Simulation summary

Formula, Symmetry, System, Method, Remark, Result
Ag2PdCoF6, P-1, -, r²SCAN, without LO-TO splitting, maximum zone-center phonon frequency (no LO-TO splitting) 537 cm-1
rhombohedral RbPdF6(11-20), R-3m, 11.6 Å thick film, HSE, -, calculated VBM–CBM gap 0.00 eV